An O atom (bonded to 4 In at 2.10 to 2.31 Å) in amorphous In-Zn-O with In:Zn = 1:1 (non-defective cell, melt-quench realization 3) was studied in LAK on r2SCAN geometries (remark: such values missed their lab check; a learned potential made the glass), where its NQCC C_Q for ¹⁷O equals 5.32 MHz.
Within HSE06 on r2SCAN geometries, an O atom (bonded to 3 In at 2.09 to 2.21 Å) in amorphous InGaZnO_x (In/Ga/Zn molar ratio 10/1/1) (non-defective cell, melt-quench realization 1) (remark: such values missed their lab check; a learned potential made the glass) is found to have a NQCC C_Q for ¹⁷O of 4.44 MHz.
Within LAK on r2SCAN geometries, an O atom (bonded to 3 Ga; 2.93 Å from the defect) at an O vacancy holding one H (charge +1; as H on metal; the missing O was bonded to 3 Ga; nearest metals Ga at 1.7 Å, Ga at 2.5 Å, Ga at 2.6 Å, Ga at 3.6 Å and Ga at 3.6 Å) in Ga2O3 with an amorphous structure (remark: such values missed their lab check; a learned potential made the glass; includes a lasting rearrangement of the glass) is found to have a NQCC C_Q for ¹⁷O of 3.94 MHz.
Within DFT-r2SCAN, an O atom (bonded to 2 In and 1 Zn; to 2 In and 1 Ga without the defect; 2.59 Å from the defect) at an O vacancy holding one H (charge -1; as H on metal; the missing O was bonded to 2 In and 1 Ga; nearest metals Zn at 1.7 Å, In at 2.0 Å, In at 2.5 Å, Zn at 3.0 Å and Ga at 3.5 Å) in a-InGaZnO4 model prepared by cooling at 270 K/ps (remark: such values missed their lab check; a learned potential made the glass; it may ionize in a larger cell; metals trap two of the electrons, and in HSE06 such forms are almost never as stable as charge +1; the sign means little, as η is near 1) is found to have a NQCC C_Q for ¹⁷O of -2.26 MHz and an EFG tensor asymmetry of 0.93.
Within HSE06 on r2SCAN geometries, an O atom (bonded to 2 In and 1 Zn; 1.69 Å from the defect) at interstitial H (charge +1; as a hydroxyl; nearest metals Zn at 2.4 Å, In at 2.5 Å, Zn at 2.6 Å, In at 2.7 Å and Ga at 3.0 Å) in amorphous InGaZnO_x (In/Ga/Zn molar ratio 4/2/3) (remark: such values missed their lab check; a learned potential made the glass; the sign means little, as η is near 1) is found to have a NQCC C_Q for ¹⁷O of -3.18 MHz.
An O atom (bonded to 3 In; 3.14 Å from the defect) at interstitial H (charge -1; as a hydroxyl; nearest metals In at 2.7 Å, In at 2.9 Å, In at 2.9 Å, In at 3.0 Å and In at 3.2 Å) in In2O3 with an amorphous structure was studied in DFT-r2SCAN (remark: such values missed their lab check; a learned potential made the glass; the structure isn't a minimum in HSE06; it may ionize in a larger cell; metals trap two of the electrons, and in HSE06 such forms are almost never as stable as charge +1; includes a lasting rearrangement of the glass), where its NQCC C_Q for ¹⁷O equals 4.10 MHz and its EFG tensor asymmetry equals 0.16.
An O atom (bonded to 3 In and 1 Zn; 3.22 Å from the defect) at interstitial H (charge +1; as a hydroxyl; nearest metals Zn at 2.3 Å, In at 2.6 Å, In at 2.7 Å, In at 2.8 Å and In at 2.9 Å) in amorphous In-Ga-Zn oxide (In:Ga:Zn = 5:1:3) was studied in DFT-r2SCAN (remark: such values missed their lab check; a learned potential made the glass), where its NQCC C_Q for ¹⁷O equals 3.16 MHz and its EFG tensor asymmetry equals 0.85.
Within DFT-r2SCAN, an O atom (bonded to 1 Ga and 2 Zn at 1.81 to 1.94 Å) in amorphous InGaZnO_x (In/Ga/Zn molar ratio 1/3/6) (non-defective cell, melt-quench realization 4) (remark: such values missed their lab check; a learned potential made the glass) is found to have a NQCC C_Q for ¹⁷O of 4.03 MHz and an EFG tensor asymmetry of 0.68.
An O atom (bonded to 2 In, 1 Ga and 1 Zn at 1.91 to 2.30 Å) in amorphous In-Ga-Zn oxide (In:Ga:Zn = 2:2:1) (defect-free, quenched sample 2) was studied in HSE06 on r2SCAN geometries (remark: such values missed their lab check; a learned potential made the glass), where its NQCC C_Q for ¹⁷O equals -4.42 MHz.
An O atom (bonded to 4 Zn; 3.12 Å from the defect) at an O vacancy holding one H (charge +1; as H on metal; the missing O was bonded to 4 Zn; nearest metals Zn at 1.9 Å, Zn at 2.0 Å, Zn at 2.0 Å, Zn at 2.8 Å and Zn at 3.1 Å) in amorphous In-Zn-O with In:Zn = 1:5 was studied in DFT-r2SCAN (remark: such values missed their lab check; a learned potential made the glass), where its NQCC C_Q for ¹⁷O equals 3.39 MHz and its EFG tensor asymmetry equals 0.40.
Within HSE06 on r2SCAN geometries, an O atom (bonded to 4 In; 3.21 Å from the defect) at an O vacancy (charge 0; the missing O was bonded to 3 In; nearest metals In at 1.7 Å, In at 1.8 Å, In at 2.8 Å, In at 3.3 Å and In at 3.7 Å) in amorphous In-Zn-O with In:Zn = 2:1 (remark: such values missed their lab check; a learned potential made the glass; the sign means little, as η is near 1) is found to have a NQCC C_Q for ¹⁷O of -2.10 MHz.
An O atom (bonded to 2 In, 1 Ga and 1 Zn; 2.87 Å from the defect) at an O vacancy (charge 0; the missing O was bonded to 1 In and 2 Ga; nearest metals Ga at 1.6 Å, In at 1.7 Å, Ga at 2.4 Å, Zn at 2.6 Å and In at 3.4 Å) in amorphous In-Ga-Zn oxide (In:Ga:Zn = 3:1:1) was studied in LAK on r2SCAN geometries (remark: such values missed their lab check; a learned potential made the glass), where its NQCC C_Q for ¹⁷O equals 2.99 MHz.
Within HSE06 on r2SCAN geometries, an O atom (bonded to 1 In and 3 Zn; to 1 In and 4 Zn without the defect; 3.76 Å from the defect) at interstitial H (charge -1; as a hydroxyl; nearest metals Zn at 2.3 Å, Zn at 2.4 Å, In at 2.7 Å, Zn at 2.7 Å and Zn at 2.8 Å) in amorphous In-Zn-O with In:Zn = 1:3 (remark: such values missed their lab check; a learned potential made the glass; it may ionize in a larger cell; metals trap two of the electrons, and in HSE06 such forms are almost never as stable as charge +1; the sign means little, as η is near 1) is found to have a NQCC C_Q for ¹⁷O of -3.18 MHz.
Within HSE06 on r2SCAN geometries, an O atom (bonded to 1 In, 1 Ga and 2 Zn; 2.77 Å from the defect) at an O vacancy holding one H (charge -1; as H on metal; the missing O was bonded to 3 In and 1 Zn; nearest metals Ga at 1.7 Å, In at 1.7 Å, In at 2.5 Å, In at 2.9 Å and Zn at 3.2 Å) in amorphous InGaZnO_x (In/Ga/Zn molar ratio 4/1/1) (remark: such values missed their lab check; a learned potential made the glass; metals trap two of the electrons, and in HSE06 such forms are almost never as stable as charge +1) is found to have a NQCC C_Q for ¹⁷O of -2.38 MHz.
Within DFT-r2SCAN, an O atom (neighbours Ga at 1.81 Å (which has 4 O), Ga at 1.83 Å (4 O), In at 2.19 Å (6 O); 1.63 Å from the defect) at an O vacancy (charge +2; the missing O was bonded to 1 In and 3 Ga; nearest metals In at 2.0 Å, Ga at 2.3 Å, Ga at 2.5 Å, Ga at 2.6 Å and Ga at 2.9 Å) in amorphous In-Ga-O with In:Ga = 1:1 (remark: such values missed their lab check; a learned potential made the glass) is found to have a NQCC C_Q for ¹⁷O of 4.30 MHz and an EFG tensor asymmetry of 0.76.
Within DFT-r2SCAN, an O atom (bonded to 4 Zn at 1.93 to 1.99 Å) in amorphous InGaZnO_x (In/Ga/Zn molar ratio 1/1/4) (non-defective cell, melt-quench realization 4) (remark: such values missed their lab check; a learned potential made the glass) is found to have a NQCC C_Q for ¹⁷O of -2.55 MHz and an EFG tensor asymmetry of 0.62.
Within HSE06 on r2SCAN geometries, an O atom (neighbours Ga at 1.86 Å (which has 4 O), Ga at 1.90 Å (5 O), Ga at 2.04 Å (5 O); 3.81 Å from the defect) at an O vacancy (charge 0; the missing O was bonded to 3 Ga; nearest metals Ga at 1.4 Å, Ga at 1.6 Å, Ga at 2.3 Å, Zn at 3.2 Å and Ga at 3.3 Å) in amorphous Ga-Zn-O with Ga:Zn = 2:1 (remark: such values missed their lab check; a learned potential made the glass) is found to have a NQCC C_Q for ¹⁷O of 4.80 MHz and an EFG tensor asymmetry of 0.44.
An O atom (bonded to 3 In and 1 Zn at 1.97 to 2.18 Å) in amorphous InGaZnO_x (In/Ga/Zn molar ratio 5/1/6) (non-defective cell, melt-quench realization 3) was studied in HSE06 on r2SCAN geometries (remark: such values missed their lab check; a learned potential made the glass; the sign means little, as η is near 1), where its NQCC C_Q for ¹⁷O equals -1.53 MHz.
Within HSE06 on r2SCAN geometries, an O atom (bonded to 2 In and 1 Zn; 2.82 Å from the defect) at interstitial H (charge -1; as H on metal; nearest metals In at 1.7 Å, Ga at 2.9 Å, In at 3.0 Å, In at 3.4 Å and In at 3.4 Å) in amorphous InGaZnO_x (In/Ga/Zn molar ratio 3/1/2) (remark: such values missed their lab check; a learned potential made the glass; usually not the lowest form at this charge) is found to have a NQCC C_Q for ¹⁷O of 3.77 MHz.
An O atom (bonded to 1 Ga and 2 Zn; 3.29 Å from the defect) at an O vacancy holding one H (charge -1; as H on metal; the missing O was bonded to 4 Zn; nearest metals Zn at 1.6 Å, Zn at 1.8 Å, Zn at 1.9 Å, Zn at 2.1 Å and Zn at 2.9 Å) in amorphous Ga-Zn-O with Ga:Zn = 1:2 was studied in HSE06 on r2SCAN geometries (remark: such values missed their lab check; a learned potential made the glass; it may ionize in a larger cell; metals trap two of the electrons, and in HSE06 such forms are almost never as stable as charge +1), where its NQCC C_Q for ¹⁷O equals -5.96 MHz.
Within HSE06 on r2SCAN geometries, an O atom (bonded to 3 Ga; 2.65 Å from the defect) at an O vacancy (charge 0; the missing O was bonded to 3 Ga; nearest metals Ga at 1.5 Å, Ga at 1.8 Å, Ga at 2.1 Å, Ga at 3.2 Å and Ga at 3.5 Å) in amorphous In-Ga-O with In:Ga = 1:5 (remark: such values missed their lab check; a learned potential made the glass) is found to have a NQCC C_Q for ¹⁷O of 6.87 MHz.
Within HSE06 on r2SCAN geometries, an O atom (bonded to 3 In; 3.23 Å from the defect) at an O vacancy (charge 0; the missing O was bonded to 4 In; nearest metals In at 1.7 Å, In at 1.9 Å, In at 2.4 Å, In at 2.7 Å and In at 3.6 Å) in amorphous In-Ga-Zn oxide (In:Ga:Zn = 2:1:1) (remark: such values missed their lab check; a learned potential made the glass) is found to have a NQCC C_Q for ¹⁷O of 4.56 MHz.
Within LAK on r2SCAN geometries, an O atom (bonded to 2 In and 2 Zn; 3.19 Å from the defect) at an O vacancy holding one H (charge +1; as H on metal; the missing O was bonded to 1 In, 1 Ga and 2 Zn; nearest metals In at 2.0 Å, Zn at 2.3 Å, Zn at 2.4 Å, Ga at 2.7 Å and Zn at 3.5 Å) in amorphous InGaZnO_x (In/Ga/Zn molar ratio 1/1/2) (remark: such values missed their lab check; a learned potential made the glass; includes a lasting rearrangement of the glass) is found to have a NQCC C_Q for ¹⁷O of -2.79 MHz.
Within HSE06 on r2SCAN geometries, an O atom (bonded to 2 In, 1 Ga and 1 Zn; 3.25 Å from the defect) at interstitial H (charge -1; as a hydroxyl; nearest metals Ga at 2.5 Å, Ga at 2.6 Å, Ga at 2.6 Å, In at 2.7 Å and Ga at 3.4 Å) in amorphous InGaZnO_x (In/Ga/Zn molar ratio 1/2/1) (remark: such values missed their lab check; a learned potential made the glass; metals trap two of the electrons, and in HSE06 such forms are almost never as stable as charge +1; includes a lasting rearrangement of the glass) is found to have a NQCC C_Q for ¹⁷O of -2.11 MHz.